Simulation summary

| Crystal | Method | Remark | Migration barrier of the pair of substitutional Zn and a vacancy on Al sites (along [-111]) [eV] | Migration barrier of the pair of substitutional Zn and a vacancy on Al sites (along [1-45]) [eV] | Migration barrier of the Zn interstitial or interstitialcy (along [-111]) [eV] | Migration barrier of the Zn interstitial or interstitialcy (along [1-45]) [eV] |
|---|---|---|---|---|---|---|
| Zn GB diffusion in fcc Al (along the Σ7 (321)[-111] symmetric tilt GB) | DFT (PBEsol) | the same calculation in r2SCAN missed its lab check | 0.65 | 0.65 | 0.81 | 0.85 |